DFT (PBEsol) gives YAl4N5 (space group C2/m) a conduction-band effective mass of 0.49 m₀. GFN1-xTB (tight binding) gives ordered Sn0.2Si0.8C (space group No. 156) (+2% uniaxial deformation along [1-100]) (remark: doubtful) a conduction-band effective mass of 0.75 m₀. revTPSS gives Sc2GeHfO7 (space group No. 8) (-1% biaxial strain parallel to (001)) a conduction-band effective mass of 1.50 m₀. r2SCAN meta-GGA predicts that Ca2OF2 (space group No. 65) (at a pressure of 1.5 GPa) has a conduction-band effective mass of 0.65 m₀. revTPSS gives ordered Cd0.5Zn0.5Se (space group No. 8) a conduction-band effective mass of 0.09 m₀. DFT (PBEsol) gives MnO (space group No. 166) (-1% uniaxial deformation along [11-20]) a conduction-band effective mass of 0.32 m₀. DFT (PBEsol) predicts that cubic SrHfO3 (space group No. 221) (at a pressure of 4 GPa) has a conduction-band effective mass of 0.46 m₀. DFT (PBEsol) predicts that ordered Sc0.5Al0.5N (space group No. 187) (cell parameters taken from InAlN2) has a conduction-band effective mass of 0.22 m₀.